{"compound": "Ga₄Al₂N₃P₃", "space_group": "P2", "system": "zinc incorporated on the aluminum sublattice (site 1 of 2), 1 in 8", "method": "WC", "remark": "doubtful: it includes the strain energy of another functional's geometry", "substitutional energy [eV]": 1.61}